Simulation summary

compound & case & method & remark & shortest bond from adsorbate In to surface Br [Å] & largest change in In-C bond length on adsorption [Å] \\
\hline
InMe3 adsorbed on Si(100)-(2×1), with one Br on each dimer atom & coverage 0.85 per nm², intact & r2SCAN+rVV10 & at best metastable, as a reacted form is lower in r2SCAN+rVV10 & 3.23 & 0.014 \\